compound; space group; system; functional; remark; result
ZnTe; F-43m, #216; glide on (111) with slip vector 1/2[1-10], shuffle set; LDA on r²SCAN geometries; not checked against measurements; unstable stacking energy, atoms relaxed laterally as well as along the fault normal 673 mJ/m²
CoSi; P213, #198; random distribution of Co on the Si sublattice, defect concentration 24% on the Si sublattice, 12.0 per 100 sites overall, FM starting configuration; PBEsol; -; "typical nearest-neighbour Si–Si separation 2.69 Å; typical distance d(Si–Co) to the closest Co atom 2.27 Å; typical nearest-neighbour Co–Co separation 2.39 Å"